Computed values

r²SCAN+rVV10 run on bare Ru(0001) slab, reaction Ru(tmm)(CO)3 → Ru(tmm)(CO)2* + CO* (Ru(tmm)(CO)3 = tricarbonyl(trimethylenemethane)ruthenium) at a full inhibitor layer of (dimethylamino)trimethylsilane (bound by SiMe3(NMe2) → SiC5H14N* + ½ H2; 1.9 per nm²), cell footprint 1.57 nm² (remark: the inhibitors move aside, over an unknown barrier) finished: reacting Ru-C distance at the transition state (shorter of two) = 1.87 Å, longer of the two Ru-C distances involved in the reaction at the transition state = 2.77 Å, transition-state Ru–Ru separation at the reaction centre = 3.04 Å